Calculated properties

compound; case; functional; remark; result
surface dissociation step B2(ad) → 2 B(ad) on molybdenum(110); -; harmonic transition-state theory on optB88-vdW//rev-vdW-DF2; "the same calculation in rev-vdW-DF2 missed its lab check on barriers; the saddle has no imaginary mode on a rigid slab"; "log10 of the forward rate constant in s⁻¹ (200 °C) 7.6; log10 of the forward rate constant in s⁻¹ (300 °C) 8.6; log10 of the forward rate constant in s⁻¹ (400 °C) 9.3; log10 of the backward rate constant in s⁻¹ (300 °C, per site at unit coverages) 11.0"
reaction C2* → 2 C* on N-terminated ε-TaN(10-11); -; harmonic transition-state theory on RPBE//rev-vdW-DF2; a much lower path may exist; "log10 of the forward rate constant in s⁻¹ (200 °C) -20.8; log10 of the forward rate constant in s⁻¹ (300 °C) -14.9; log10 of the forward rate constant in s⁻¹ (400 °C) -10.8; log10 of the backward rate constant in s⁻¹ (300 °C, per site at unit coverages) -6.9"
reaction Ru(CH2CHCHCH2)(PhEt)* → Ru(CH2CHCHCH2)* + PhEt* on Ru(10-15); PhEt: ethylbenzene; harmonic transition-state theory on RPBE//rev-vdW-DF2; "the path may rise further; only an estimate, as no saddle converged"; "log10 of the forward rate constant in s⁻¹ (200 °C) 11.1; log10 of the forward rate constant in s⁻¹ (300 °C) 11.3; log10 of the forward rate constant in s⁻¹ (400 °C) 11.4; log10 of the backward rate constant in s⁻¹ (300 °C, per site at unit coverages) -1.5; log10 of the reaction probability per collision from the gas (300 °C) 0.0"
the reaction CHCH2CH2C* → CCH2CH2C* + H* on Ir(211); -; harmonic transition-state theory on r²SCAN+rVV10//rev-vdW-DF2; the same calculation in rev-vdW-DF2 missed its lab check on barriers; "log10 of the forward rate constant in s⁻¹ (200 °C) 11.5; log10 of the forward rate constant in s⁻¹ (300 °C) 11.8; log10 of the forward rate constant in s⁻¹ (400 °C) 12.0; log10 of the backward rate constant in s⁻¹ (300 °C, per site at unit coverages) 5.2"